Computed values

| compound | space group | case | theory | volume [Å³ per atom] |
|---|---|---|---|---|
| ordered Mg₀.₂Zn₀.₈S₀.₈Se₀.₂ | R3m | - | PET-OMat-S (machine-learned potential) | 21.4 |
| WRuRhPt | Pmmm | - | optB88-vdW | 14.8 |
| KBaP | F4̄3m | - | SCAN | 37.1 |
| Pd₂In₃ | P3̄m1 | biaxially strained by -0.8% in the (0001) plane | r²SCAN | 19.8 |